DFT results

trigonal Mn2Co3Ga [P-3m1]; DFT (r2SCAN); rms displacement along one axis at 0 K (Mn) 0.038 Å; rms displacement along one axis at 0 K (Co) 0.038 Å; rms displacement along one axis at 0 K (Ga) 0.038 Å
cubic ZrRhBi [F-43m]; DFT (r2SCAN); rms displacement along one axis at 0 K (Zr) 0.035 Å; rms displacement along one axis at 0 K (Rh) 0.034 Å; rms displacement along one axis at 0 K (Bi) 0.029 Å
orthorhombic BaAl2Te2Se2 [Cccm]; r2SCAN+rVV10; rms displacement along one axis at 0 K (Ba) 0.045 Å; rms displacement along one axis at 0 K (Al) 0.054 Å; rms displacement along one axis at 0 K (Te) 0.042 Å; rms displacement along one axis at 0 K (Se) 0.048 Å
hexagonal Ba3Ga2Al3 [P6_3/mmc]; DFT (r2SCAN); rms displacement along one axis at 0 K (Ba) 0.047 Å; rms displacement along one axis at 0 K (Ga) 0.049 Å; rms displacement along one axis at 0 K (Al) 0.059 Å